DFT results

With DFT-r2SCAN, we obtain for Cu2TiAl (Fm-3m) a reflection dip wavelength λ_dip of 440 nm and a reflectance R(λ_dip) of 35 %.